{"compound": "monoclinic Ti(TeO3)2", "space_group": "P21, monoclinic", "method": "DFT-r2SCAN", "theoretical energy gap [eV]": 3.1}
{"compound": "orthorhombic Fe2CrO4", "space_group": "Cmc21, orthorhombic", "method": "r2SCAN+U", "mass density [g/cm³]": 5.55, "energy relative to the most stable decomposition products [meV atom⁻¹]": 101}